Computed values

Li6LaAs3 [R3m] / mBJ / theoretical band gap in mBJ: 1.50 eV